Computed values

crystal & case & functional & remark & bond length Si-Si [Å] & shortest bond length Si-Ti [Å] & longest bond length Si-Ti [Å] & bond length Si-C (to the adsorbate) [Å] \\
\hline
clean C54-TiSi$_{2}$(001) & surface Si atom (bonded to 2 Si and 3 Ti, and to C of the adsorbate; 0.1 Å below the adsorbate-free surface's top heavy atom) beside intact adsorbed CH2, 0.64 nm⁻² coverage & r²SCAN+rVV10 & the thin slab distorts; the surface is metastable, as it has a lower form & 2.49 & 2.58 & 2.68 & 1.95 \\